DFT results

Q: What does r2SCAN give for Fe3ReO8 (space group P1)?
A: The crystal density is 3.54 g cm⁻³, the energy relative to the most stable decomposition products is 195 meV atom⁻¹ and the cohesive energy (E_coh) is 5.18 eV atom⁻¹.

Task: estimate the r²SCAN with spin-orbit coupling, self-consistent result for Mn2SnSb (space group Pnma).
Answer: MAE per unit volume K in r2SCAN with self-consistent spin-orbit coupling 0.49 MJ/m³ and MCA energy per magnetic atom calculated self-consistently with r²SCAN 0.128 meV

Task: estimate the r2SCAN result for AuAl (space group P213).
Answer: E_form -0.3 eV atom⁻¹
As measured, AuAl (phase not stated) has a formation enthalpy of -18.5 kcal/mol, or -0.401 eV/atom (298 K).

Q: What does r²SCAN+rVV10 give for HfGeF8 (space group P6222)?
A: The E_form is -3.3 eV atom⁻¹.